Calculated properties

Ta₂N (ditantalum nitride) (#164), free-standing [0001] NW (diameter 0.79 nm), longitudinal transport at 300 K, one 18-atom Ta₁₂N₆ unit per period | RPBE on rescaled r2SCAN geometries (remark: not checked against measurements) | ballistic conductance 1.12 G₀ | Sharvin conductance per unit cross section GSh/A 0.173 ×10¹⁵ S/m² | bulk-normalized ballistic conductance per area 0.194 | conductivity relative to bulk at the same constant relaxation time 0.0416 | majority-spin fraction of the ballistic conductance 48 %